Compound & Symmetry & Method & Real part of the dielectric constant at a wavelength of 633 nm & Imaginary part of the dielectric constant at a wavelength of 633 nm \\
\hline
tetragonal La2AuGa4Al3 intermetallic & P-4m2 & DFT (r2SCAN) & -3.0 & 32 \\
Sr2Pd3PtSn4 & P-4m2 & DFT (r2SCAN) & -10 & 9.4 \\